Simulation summary

ZnTe (F-43m) with Sb on 6.25% of the Te sites (1.1×10²¹ cm⁻³), periodic array of neutral dopants, at the undoped r2SCAN+rVV10 lattice, no spin-orbit coupling by r²SCAN (remark: not checked against measurements) → hole–dopant scattering potential (rms matrix element × cell volume) for states 0.73 Å⁻¹ apart and 0.23 eV from the band edge 150 eV Å³
InAlP2 (P-4m2) with Mg on 6.25% of the In sites (6.8×10²⁰ cm⁻³), ordered alloy, periodic array of neutral dopants, at the undoped r2SCAN lattice, no spin-orbit coupling by r²SCAN (remark: not checked against measurements) → hole–dopant scattering potential (rms matrix element × cell volume) for states 0.55 Å⁻¹ apart and 0.19 eV from the band edge 31 eV Å³
F-43m AlAs host with germanium incorporated at 3.12% of the arsenic lattice positions (6.8×10²⁰ cm⁻³), periodic array of neutral dopants, at the undoped r2SCAN lattice, no spin-orbit coupling by HSE06 on r²SCAN geometries (remark: not checked against measurements) → hole–dopant scattering potential (rms matrix element × cell volume) for states 0.55 Å⁻¹ apart and 0.17 eV from the band edge 120 eV Å³
GaAlAs<sub>2</sub> in the P-4m2 structure with 12.5% Zn occupancy of the Al sublattice (1.4×10²¹ cm⁻³), ordered alloy, periodic array of neutral dopants, at the undoped r2SCAN lattice, no spin-orbit coupling by r²SCAN (remark: not checked against measurements) → hole–dopant scattering potential (rms matrix element × cell volume) for states 0.78 Å⁻¹ apart and 0.23 eV from the band edge 78 eV Å³